| Formula | Case | Method | Remark | Result |
|---|---|---|---|---|
| a-InGaZnO (In:Ga:Zn = 5:1:3) | O atom (bonded to 1 In, 1 Ga and 1 Zn; 3.21 Å from the defect) at an O vacancy (charge 0; the missing O was bonded to 2 In, 1 Ga and 1 Zn; nearest metals Ga at 1.8 Å, In at 2.1 Å, In at 2.1 Å, Zn at 2.5 Å and Ga at 3.5 Å) | DFT (r2SCAN) | such values missed their lab check; a learned potential made the glass | ¹⁷O QCC (C_Q) 5.14 MHz; η_Q 0.16 |
| amorphous In-Ga-Zn oxide (In:Ga:Zn = 2:1:1) | O atom (bonded to 2 In and 1 Zn; 3.75 Å from the defect) at an O vacancy (charge 0; the missing O was bonded to 2 In and 2 Zn; nearest metals Zn at 1.6 Å, Zn at 1.9 Å, In at 2.1 Å, In at 2.5 Å and Ga at 3.4 Å) | DFT (r2SCAN) | such values missed their lab check; a learned potential made the glass | ¹⁷O QCC (C_Q) 1.92 MHz; η_Q 0.59 |
| a-InGaZnO (In:Ga:Zn = 3:1:2) | O atom (bonded to 1 In, 1 Ga and 1 Zn; 2.89 Å from the defect) at an O vacancy holding one H (charge +1; as H on metal; the missing O was bonded to 4 In; nearest metals In at 2.0 Å, In at 2.3 Å, In at 2.4 Å, In at 2.4 Å and In at 3.4 Å) | LAK on r2SCAN geometries | such values missed their lab check; a learned potential made the glass; the structure isn't a minimum in HSE06; includes a lasting rearrangement of the glass; the sign means little, as η is near 1 | ¹⁷O QCC (C_Q) -2.45 MHz |
| a-InGaZnO (In:Ga:Zn = 1:1:4) | O atom (bonded to 2 In and 2 Zn at 1.99 to 2.18 Å), defect-free, quenched sample 4 | DFT (r2SCAN) | such values missed their lab check; a learned potential made the glass; the sign means little, as η is near 1 | ¹⁷O QCC (C_Q) -2.05 MHz; η_Q 0.97 |
| non-crystalline InGaZnO4 | O atom (bonded to 2 In, 1 Ga and 1 Zn; 2.97 Å from the defect) at an O vacancy holding one H (charge -1; as H on metal; the missing O was bonded to 3 In and 1 Zn; nearest metals Zn at 1.7 Å, In at 2.0 Å, In at 2.3 Å, In at 2.3 Å and Zn at 3.0 Å) | DFT (r2SCAN) | such values missed their lab check; a learned potential made the glass; it may ionize in a larger cell; metals trap two of the electrons, and in HSE06 such forms are almost never as stable as charge +1 | ¹⁷O QCC (C_Q) 1.67 MHz; η_Q 0.22 |
| a-InGaZnO (In:Ga:Zn = 1:1:2) | O atom (bonded to 1 In, 1 Ga and 1 Zn; 3.78 Å from the defect) at interstitial H (charge -1; as a hydroxyl; nearest metals Ga at 2.4 Å, In at 2.6 Å, Zn at 2.9 Å, Ga at 3.1 Å and Ga at 3.3 Å) | HSE06 on r2SCAN geometries | such values missed their lab check; a learned potential made the glass; metals trap two of the electrons, and in HSE06 such forms are almost never as stable as charge +1; includes a lasting rearrangement of the glass | ¹⁷O QCC (C_Q) 4.77 MHz |
| non-crystalline In-Ga oxide of metal composition In:Ga = 1:1 | O atom (bonded to 2 In and 1 Ga; 2.92 Å from the defect) at interstitial H (charge -1; as H on metal; nearest metals Ga at 1.7 Å, In at 2.0 Å, In at 2.7 Å, Ga at 3.0 Å and In at 3.6 Å) | HSE06 on r2SCAN geometries | such values missed their lab check; a learned potential made the glass; usually not the lowest form at this charge | ¹⁷O QCC (C_Q) 5.22 MHz |
| a-InGaZnO (In:Ga:Zn = 5:1:6) | O atom (bonded to 2 In and 1 Zn; to 2 In and 2 Zn without the defect; 2.92 Å from the defect) at an O vacancy holding two H (charge +2; as one H on metal and a hydroxyl; the missing O was bonded to 2 In and 1 Ga; nearest metals Ga at 1.7 Å, In at 2.1 Å, Zn at 3.2 Å, In at 3.3 Å and Zn at 3.4 Å) | LAK on r2SCAN geometries | such values missed their lab check; a learned potential made the glass | ¹⁷O QCC (C_Q) 3.77 MHz |